Simulation summary

| formula | symmetry | system | method | remark | result |
|---|---|---|---|---|---|
| [Ni(C4H5NO4)(H2O)3] species in an aqueous medium | - | octahedral, triplet, ligand bound by 1 amine N and 2 carboxyl O; ligand, in any protonation state: iminodiacetate | ωB97M-V/SMD//B3LYP-D4 with no outer waters | - | IAO charge on Ni 1.36 e; intrinsic atomic orbital charge on the iminodiacetate ligand -1.61 e; IAO group charge averaged over the water ligands 0.09 e; net atomic charge of the most positive H from IAO population analysis 0.432 e; spin population ρs(Ni) 1.75 |
| monoclinic gallium(III) oxide | - | N at an interstitial site (N_i) | G0W0@r2SCAN + r2SCAN relaxation energies | a lower state may be missing; the host's gap may be too narrow; not converged with the cell's size; not checked against measurements | (-/0) thermodynamic transition level above the valence band edge 3.82 eV |
| Ru(0001) (clean surface) | - | ordered monolayer of the carboxylic acid C9H18O2 (R-COOH → RCOO* + ½ H2, R = octyl), packing density 4.54 molecules/nm², 2 per supercell | rev-vdW-DF2 | not checked against measurements | ΔE_rxn per molecule (vs uncoated surface + gas, negative if favourable) -1.97 eV; SAM formation energy per area vs the unfunctionalized surface and gas-phase precursor (favorable when negative) -9.0 eV/nm²; work function Φ of the uncoated substrate 5.34 eV |
| gaseous SiEt | - | name: ethylsilicon | ωB97M-V//ωB97X-D3(BJ) | - | adiabatic electron affinity 0.76 eV |
| Gd_Hf–V_O pair at the 180° domain wall lying in the (010) plane of the polar o-phase (Pca2₁) of Hf0.5Zr0.5O2 | - | tetragonal distortion pattern retained, polar layers in registry, alternating cation planes along [001], q = +1, defect pair at fractional coordinates (0, 0, 0) and (0.25, -0.25, 0.25) of the nonpolar parent, 3-coordinate O site, 53 Å² of wall per pair | r2SCAN+rVV10 | not checked against measurements; the wall slides freely from some places; the wall is held partway through a step, so it depends on the defects' spacing; uncorrected for its images' field, which can attract the wall | defect–domain-wall binding energy (positive = attractive) 0.600 eV |
| potassium–vanadium neutral-atom pair in isolation | - | lowest state found, referenced to the free atoms | scalar-relativistic r2SCAN | not checked against measurements; r2SCAN's free V atom has a configuration that isn't the lowest in CCSD(T) | interaction energy at a separation of 0.8 Å 186.3 eV; interaction energy at a separation of 0.9 Å 117.6 eV; interaction energy at a separation of 1 Å 78.96 eV; interaction energy at a separation of 1.1 Å 52.41 eV; interaction energy at a separation of 1.2 Å 35.32 eV; interaction energy at a separation of 1.3 Å 23.83 eV |
| gaseous NHtBu | - | name: tert-butylaminyl radical | binary-encounter-Bethe (BEB) theory on Hartree-Fock orbitals with an ωB97M-V threshold | not checked against measurements; its ionization threshold is unsure | electron energy at the peak of the ionisation cross section 78 eV |
| the reaction 3 AlH3(N(CH3)3)(g) + Ni(CH2CHCH2)2(g) → NiAl3(s) + 3 N(CH3)3(g) + 2 CH3CHCH2(g) + 7/2 H2(g) | - | - | r2SCAN+rVV10//rev-vdW-DF2 | this method missed its lab check, putting depositions too far uphill | reaction energy without zero-point or thermal corrections -3.26 eV; Gibbs reaction energy at 200 °C, all gases at 1 bar each -6.00 eV; Gibbs reaction energy at 300 °C, all gases at 1 bar each -6.57 eV; Gibbs reaction energy at 400 °C, all gases at 1 bar each -7.14 eV |
| amorphous InGaZnO4 of low density (5.24 g/cm³) | - | O atom (neighbours Zn at 1.89 Å (which has 3 O), In at 2.11 Å (5 O), In at 2.17 Å (5 O); 2.7 Å from the defect) at an O vacancy (charge 0; the missing O was bonded to 2 Ga and 1 Zn; nearest metals Ga at 1.4 Å, Ga at 1.6 Å, Zn at 2.2 Å, Ga at 3.3 Å and In at 3.3 Å) | LAK ΔSCF on r2SCAN geometries | not checked against measurements; a learned potential made the glass | O 1s core-level shift (CLS) from the mean O binding energy in the pristine film -0.20 eV |
| oxidative addition PtCl2(CO)(g) + SiH2Cl2(g) → Pt(SiH2Cl)Cl3(CO)(g) | - | - | transition-state theory with Eckart tunneling on r2SCAN-D4//ωB97X-D3(BJ) | the same calculation in ωB97M-V missed its lab check on rates; part of the path wasn't followed, so the barrier may be higher; overstated, as the saddle lies below the reactants; may be far slower at low pressure | log10 of the high-pressure-limit rate constant (cm³ molecule⁻¹ s⁻¹) at 100 °C -12.9; log10 of the high-pressure-limit rate constant (cm³ molecule⁻¹ s⁻¹) at 200 °C -13.4; log10 of the high-pressure-limit rate constant (cm³ molecule⁻¹ s⁻¹) at 300 °C -13.8; log10 of the high-pressure-limit rate constant (cm³ molecule⁻¹ s⁻¹) at 400 °C -14.0 |
| hydroxylated wurtzite ZnO(0001) (5.6 bridging OH/nm²) | - | Cl atom (in Cl3Zr; bonded to Zr, and to Zn of the surface; one of 2 alike) of the adsorbed product of the step O-H* + ZrCl4 → O-ZrCl3* + HCl, θ = 0.92 nm⁻² | PBEsol ΔSCF on r2SCAN+rVV10 geometries | not checked against measurements; the slab has an unscreened polarization field; the product may have lower forms | ΔEB(Cl 2p3/2) relative to Zr-bonded Cl in ZrCl4 gas -4.12 eV |
| p(2×2) asymmetric-dimer reconstruction of clean Si(100) | - | F atom (in F3S; bonded to S; F-S 1.61 Å) of reacted SF6 (split into F3S (on Si) and 3 × F (on Si)), θ = 0.85 nm⁻² | PBEsol ΔSCF on r2SCAN+rVV10 geometries | its lab check passed, but had no case like this; other products may be lower; less sure, as electrons probably drifted into a level that the hole pulls down | fluorine 1s ionisation energy referred to the adsorbate-free surface's vacuum level after calibration against a single measured line 691.14 eV |
| wurtzite GaN co-doped with Li (2.08% of cation sites) and Zr (4.17% of cation sites) | - | fully relaxed, single Ga45Zr2LiN48 SQS, single domain | r2SCAN+rVV10 | not checked against measurements | piezoelectric stress coefficient e33 0.96 C/m²; piezoelectric stress coefficient e31 -0.46 C/m²; piezoelectric stress coefficient e15 -0.31 C/m²; piezoelectric modulus e31,f of a laterally clamped film -0.74 C/m² |
| pristine CoSi2(111) terminated by a complete Si–Co–Si triple layer | - | Cl atom (bonded to Ti, and to Si of the surface; one of 2 alike) of intact adsorbed TiCl4, θ = 0.91 nm⁻² | r2SCAN ΔSCF on r2SCAN+rVV10 geometries | its lab check passed, but had no case like this; at best metastable, as a reacted form is lower | BE(Cl 2p3/2) relative to the Fermi edge with single-line experimental calibration 198.76 eV |
| the gas-phase dissociative ionization e⁻ + ZrClBr → ZrCl⁺ + Br + 2 e⁻ | - | - | PBE0-D3(BJ)//ωB97X-D3(BJ) | not checked against measurements | thermodynamic threshold energy at 0 K 11.25 eV |
| Mo adatom on the bcc Mo(310) surface | - | larger periodic cell containing 156 sites, ideal bulk-truncated surface | RPBE | the same calculation in r2SCAN missed its lab check | migration energy along [001] 1.50 eV; migration energy perpendicular to [001] 2.12 eV |
| an extra Ca atom in amorphous SiO2 | - | charge +2, mean over cells | r2SCAN+rVV10 on r2SCAN geometries | not checked against measurements; a learned potential made the glass | diffusion barrier for 10 Å of travel starting at the global-minimum site 1.06 eV |
| Al(CH3)F* → AlF* + CH3* on Al-terminated RuAl(100) | - | - | optB88-vdW//rev-vdW-DF2 | this method puts whole depositions too far uphill | ΔE_rxn (species adsorbed separately) 0.39 eV |
| amorphous Al2O3 surface at a coverage of 7.2 OH per nm² | - | surface Al atom (bonded to 5 O; 3.2 Å below the surface's top heavy atom; one of 3 alike) | HSE06 ΔSCF on r2SCAN+rVV10 geometries | one small patch, and a learned potential made the glass; the surface is metastable, as it has a lower form; its calibration, in a metal, may not carry over | Al 2p3/2 binding energy (referenced to the vacuum level, calibrated to one measured line) 79.81 eV |
| AlN (aluminum nitride) | - | Al self-interstitial (Al_i), net charge +1 e | r²SCAN | - | QTAIM charge of a single Al atom 0.0 Å away from the defect centre 0.97 e; QTAIM charge of a single N atom 1.8 Å away from the defect centre -2.40 e; mean Bader charge per atom for 2 N atoms lying 1.9 Å from the defect center -2.46 e; net Bader charge of one aluminum atom located 2.4 Å from the center of the defect, for the lower-valued of 2 kinds of site there 2.31 e; average Bader charge of 4 Al atoms 2.4 Å from the defect center (higher-valued of 2 types at that distance) 2.38 e; QTAIM charge of a single Al atom 2.5 Å away from the defect centre 2.39 e |
| cubic Rh (rhodium metal) | No. 225 | substitutional Ni dopant (NiRh) | r2SCAN + defect scattering theory | it's magnetic in only some functionals | dρ_0/dc (c → 0) 1.42 μΩ cm per at.% |
| one Al atom on free-standing monolayer 1H-MoTe2 with one Te vacancy in the upper face | - | - | r2SCAN+rVV10 | this method missed its lab check | −ΔE_ads at the most stable site, relative to the free atom 4.03 eV; relative energy of the permeation transition state (reference: isolated atom) -0.81 eV; most favourable site energy per Al atom relative to bulk Al -0.30 eV; energy of the penetration transition state referenced to bulk Al 2.92 eV; lowest-energy-site energy with respect to an adatom on the pristine monolayer -2.57 eV; transition-state energy for passing through the sheet, relative to an adatom on the pristine sheet 0.65 eV |
| gas-phase BH2⁺ production via e⁻ + BH2(NH2) → BH2⁺ + NH2 + 2e⁻ | - | - | r2SCAN-D4//ωB97X-D3(BJ) | not checked against measurements | thermodynamic threshold energy at 0 K 14.33 eV |
| Σ49 (9-14)[11-2] symmetric tilt grain boundary in fcc Ir | - | - | RPBE | not checked against measurements; the work of separation may be too high; may not be converged | W_sep 3.79 J m⁻² |
| monoclinic hafnia | No. 14 | Pd at an interstitial site (Pd_i) | DD-RSH-CAM | a lower state may be missing; less sure for a partly filled d or f shell; this method missed its lab check | (+/2+) thermodynamic transition level above the valence band edge 3.53 eV; (+/2+) thermodynamic transition level below the conduction band edge 3.26 eV; (0/+) thermodynamic transition level above the valence band edge 4.08 eV; (0/+) thermodynamic transition level below the conduction band edge 2.71 eV; (2-/0) thermodynamic transition level above the valence band edge 5.79 eV; (2-/0) thermodynamic transition level below the conduction band edge 0.99 eV |
| nickel–cadmium neutral-atom pair in isolation | - | lowest state found, referenced to the free atoms | scalar-relativistic ωB97M-V | not checked against measurements | interaction energy at a separation of 0.7 Å 609.4 eV; interaction energy at a separation of 0.8 Å 367.7 eV; interaction energy at a separation of 0.9 Å 231.8 eV; interaction energy at a separation of 1 Å 148.5 eV; interaction energy at a separation of 1.1 Å 95.77 eV; interaction energy at a separation of 1.2 Å 61.75 eV |
| SiGe (F-43m) with Sb on 1.56% of the Si sites (3.7×10²⁰ cm⁻³) | - | ordered alloy, periodic array of neutral dopants, at the undoped r2SCAN lattice, no spin-orbit coupling | TASK on r2SCAN geometries | not checked against measurements | number of conduction-band electrons per donor 1 |
| gaseous V(OH)2⁻ | - | triplet, anion of: dihydroxovanadium | r2SCAN-D4//ωB97X-D3(BJ) | the singlet is spin-contaminated, so the true gap is probably about twice this; a ground state's spin is unsure | singlet–triplet electronic energy gap (ES − ET) 0.27 eV |
| Cu(100) with one in four surface atoms substituted by Zn | - | - | r2SCAN+rVV10 | the added element's arrangement is assumed | vacuum work function 4.55 eV |
| palladium incorporated at one Si lattice site 4.4 Å beneath the Si-terminated (111) surface of TiSi2 (C54) | - | lattice constants ordered a < b < c | BEEF-vdW on rescaled rev-vdW-DF2 geometries | the same calculation in rev-vdW-DF2 missed its lab check on pure metals; the clean surface is partly reconstructed | substitutional formation energy E_form (Pd supplied by solid palladium, Si removed to solid silicon) 0.83 eV |
| CCO/Ni(111) adsorption system | - | - | rev-vdW-DF2 | this method missed its lab check | E_form (ref. CH4(g), H2O(g), H2(g)) 2.99 eV |
| unsupported 6-cation-layer ZrO2 (-101) slab cleaved from the monoclinic P21/c phase | - | nothing adsorbed on either face | r2SCAN+rVV10 | not checked against measurements; the k-mesh can miss a band edge | average bulk-based EA of the two surfaces 2.63 eV |